Simulation summary

crystal	symmetry	system	functional	result
LiPd2Ag3	Cmmm	(131) surface	RPA, on RPBE's structures	E_ads^RPA(OH) -0.20 eV; E_ads(O) from the RPA 1.26 eV; E_ads(O) − E_ads(OH) (RPA) 1.47 eV
(111)-oriented fcc zirconium surface	-	sites: 1	RPA, on RPBE's structures	E_ads^RPA(OH) -2.56 eV